Computed values

Na2AuBi (Cmcm, no. 63); HSE06 + spin-orbit coupling; intrinsic σ/τ at 300 K 0.0023 ×10¹⁸ per Ω m s; intrinsic σ/τ at 600 K 0.26 ×10¹⁸ per Ω m s; intrinsic σ/τ at 900 K 1.6 ×10¹⁸ per Ω m s